[r2SCAN meta-GGA] B6Sr (space group Pm-3m, #221), -1.5% strain applied along the [110] axis: density = 3.468 g/cm³, mean distance to the nearest neighbour = 1.889 Å, shortest distance from B to its first shell of neighbours = 1.694 Å, longest distance from B to its first shell of neighbours = 1.760 Å, mean transverse strain = 0.366 % [experiment: unstrained B6Sr (Pm-3m): density = 3.39 g/cm³]
[DFT (PBEsol)] GaHgRh2 (space group P42/mmc, #131): volume = 15 Å³ per atom
[HSE06 hybrid DFT] BiO6Pb2Sc (space group Fm-3m, #225): calculated smallest direct gap = 3.575 eV, hole mass (harmonic mean over directions) = 0.640 m_e
[r2SCAN+D3(BJ)-ATM] thiourea (CH4N2S) phase VI (space group Pnma, #62), P = 1 GPa: volume = 10 Å³ per atom
[DFT (PBEsol)] CoGe2Ni2Pt (space group P4mm, #99): volume = 13 Å³ per atom
[optPBE-vdW] CGa2Mo2 (space group P63/mmc, #194), +1.6% strain applied along the [0001] axis: volume = 15 Å³ per atom
[MACE-MPA-0 (machine-learned potential)] Hf2NSc (space group P63/mmc, #194): shear modulus (Hill average) = 70.22 GPa, Young's modulus (Hill average) = 176.3 GPa, elastic constant C11 = 254.0 GPa, elastic constant C12 = 79.63 GPa, elastic constant C13 = 52.55 GPa, elastic constant C33 = 211.5 GPa
[DFT (PBEsol)] Co4Ga3Al (space group R-3m): elastic constant C33 = 378.6 GPa, elastic constant C44 = 75.33 GPa, Poisson's ratio (Hill average) = 0.309, longitudinal speed of sound in a polycrystal = 6.070 km/s, transverse speed of sound in a polycrystal = 3.190 km/s, elastic Debye temperature = 472.0 K